Computed values

formula  space group  case  functional  effective mass of electrons [m₀]
PbSi2N4  I-42d  -  PBE  0.26
gallium aluminum antimonide Ga₆AlSb₇  #44  at a pressure of 6 GPa  LAK  0.15
MgCd3S4  Pm  on the lattice of MgZn3S4  PBEsol  0.19
pyrochlore bismuth stannate  -  +4.5% biaxial (001) strain at constant perpendicular cell length  PBEsol  0.39
TlSbI4  Cmmm  -  revPBE+D3(BJ)  0.28
Ba4TeSe3  Pm-3m  -  PBE  0.41
h-boron nitride  #194  +2.4% (0001) biaxial strain  rev-vdW-DF2  0.52
lanthanum dititanate pyrochlore  -  -  MS2  0.92